First-principles data

DFT (PBE) predicts that the (11-20) surface of Co-Cu compound CoCu in P-6m2, no. 187 (film thickness 7.5 Å) has a surface formation energy of 1.91 J m⁻².
DFT (PBEsol) gives Zr_Sc in scandium aluminum antimonide ScAlSb2 in R3m, no. 160 (1 of 7 replaced) a theoretical widest DOS gap near the Fermi level EF of 0.804 eV and a theoretical energy of the lowest unoccupied state relative to the highest occupied state of 0.000 eV.
DFT (PBEsol) gives a two-dimensional crystal of BiSbTe3 an IP of 5.14 eV.
DFT (PBEsol) predicts that Al3VO6 in R-3 (remark: doubtful) has a density of electronic states g(E) within roughly 0.4 eV on either side of the Fermi level of 0.188 states/eV per atom and a DOS spin polarization near EF of 85.31 %.
DFT (PBE) gives a neutral H interstitial in CdHfO3 in Cm (30-atom cell, from the pure elements) a formation enthalpy of 1.30 eV.
HSE06@PBE predicts that a (11-20) surface slab of B2NP (thickness: approx. 7 Å, indexing: ordered cell) has an IP of 5.41 eV.
DFT-LDA gives a neutral B interstitial in Ga3Al2BAsSb5 in P1 (24-atom cell) a largest displacement of a host atom of 0.709 Å.
Stillinger-Weber (force field) gives Zn3SeTe2 in Imm2, no. 44 (remark: without LO-TO splitting) a highest optical phonon frequency at Γ of 311 1/cm.